Computed values

Task: estimate the DD-RSH-CAM result for a nitrogen interstitial defect (N_i) in rock-salt PbSe.
Answer: distance from the N atom to its nearest neighbour, Se (charge -1) 1.85 Å